First-principles data

indium zinc oxide (amorphous, 1 In per 5 Zn), Zn atom (bonded to 4 O; 3.87 Å from the defect) at interstitial H (charge -1; as a hydroxyl; nearest metals Zn at 2.5 Å, Zn at 2.5 Å, Zn at 2.6 Å, Zn at 2.7 Å and In at 2.9 Å) / LAK on r2SCAN geometries (remark: such values missed their lab check; a learned potential made the glass; it may ionize in a larger cell; metals trap two of the electrons, and in HSE06 such forms are almost never as stable as charge +1; includes a lasting rearrangement of the glass) / quadrupole coupling C_Q of ⁶⁷Zn -19.9 MHz
amorphous In-Zn oxide (In:Zn = 1:2), Zn atom (bonded to 4 O; 3.69 Å from the defect) at an O vacancy holding two H (charge +2; as one H on metal and a hydroxyl; the missing O was bonded to 1 In and 3 Zn; nearest metals Zn at 1.9 Å, Zn at 2.0 Å, In at 2.2 Å, Zn at 2.2 Å and Zn at 2.8 Å) / HSE06 on r2SCAN geometries (remark: such values missed their lab check; a learned potential made the glass) / quadrupole coupling C_Q of ⁶⁷Zn 10.4 MHz
gallium zinc oxide (amorphous, 1 Ga per 5 Zn), Zn atom (bonded to 3 O; to 4 O without the defect; 3.06 Å from the defect) at an O vacancy holding two H (charge 0; as two H on metals; the missing O was bonded to 2 Ga and 1 Zn; nearest metals Ga at 1.8 Å, Zn at 2.0 Å, Ga at 2.8 Å, Zn at 3.2 Å and Zn at 3.3 Å) / LAK on r2SCAN geometries (remark: such values missed their lab check; a learned potential made the glass; includes a lasting rearrangement of the glass) / quadrupole coupling C_Q of ⁶⁷Zn 50.8 MHz